Calculated properties

bare TiN(100) surface, reaction MoF6 → MoF5* + F* at a full inhibitor layer of aniline (bound by aniline → C6H6N* + ½ H2; 4.5 per nm²), A = 1.78 nm² per cell
functional: r²SCAN+rVV10
Bader charge of the reacting Ti atom at the transition state: 2.05 e
Bader charge of the reacting Mo atom at the transition state: 2.46 e
Bader charge of the reacting F atom at the transition state: -0.71 e